Computed values

thermal ALD of Ir on Ir(211) from IrCp(CO)2, then NH3, doses: 10 Pa for 2 s then 100 Pa for 10 s, with 5 s purges | a mean-field microkinetic model on RPBE//rev-vdW-DF2 (worse than guessing on published processes) (remark: this model missed its lab check; every site acts as a step edge in the model; the precursor already loosens a ligand as it lands; the model has no sink for the precursor's carbon, so any that stays limits growth; no growth of Ir, with solid C favoured; that may be false, as this functional puts deposition too far uphill; not yet steady) | net Ir growth per cycle at 100 °C 0.019 atoms/nm²
thermal ALD of IrSi on Si-terminated IrSi(011) (b < a < c setting) using Ir(CH₂CHCH₂)₃ followed by Si₃H₈, doses: 10 Pa for 2 s then 100 Pa for 10 s, with 5 s purges | a mean-field microkinetic model on rev-vdW-DF2 (worse than guessing on published processes) (remark: this model missed its lab check; growth from the precursor alone may be false; the model has no sink for the precursor's carbon, so any that stays limits growth; self-limited growth, off the film's composition, with solid SiC favoured) | net Ir growth per cycle at 200 °C 0.25 atoms/nm² | net Si growth per cycle at 200 °C 0.42 atoms/nm²